Calculated properties

## La2Ni3AlGe4 (space group C222), As substituting for Ge (site 1 of 3), 1 in 12
LDA results
density of states within about 0.4 eV of the Fermi energy: 0.430 states/eV per atom

## C15 ZrCo2, Va_Co^× defect, simulation box of 24 atoms
v2-sregTM results
density of states within about 0.4 eV of the Fermi energy: 1.283 states/eV per atom

## triclinic Ca5Pt2 (space group P-1, #2), Y_Ca defect (10-fold site), substitution level 1/20
vdW-DF3-opt2 results
density of states within about 0.4 eV of the Fermi energy: 0.595 states/eV per atom

## Cr3Si-type V3Ni, Pb_V defect, substitution level 1/24
PBEsol results
density of states within about 0.4 eV of the Fermi energy: 1.238 states/eV per atom

## tetragonal TaNbRu5Co (space group P4/mmm, #123), Pt_Co defect, substitution level 1/4
PBEsol results
density of states within about 0.4 eV of the Fermi energy: 1.059 states/eV per atom

## tetragonal Mg4In3Al (space group P4/mmm, #123)
vdW-DF-cx results
density of states within about 0.4 eV of the Fermi energy: 0.379 states/eV per atom

## tetragonal Zr2Ir2NiCuAl2 (space group P-4m2, #115)
r2SCAN+rVV10 results
density of states within about 0.4 eV of the Fermi energy: 0.605 states/eV per atom

## Cu3Au-type ScIr3
HSE06 results
density of states within about 0.4 eV of the Fermi energy: 0.724 states/eV per atom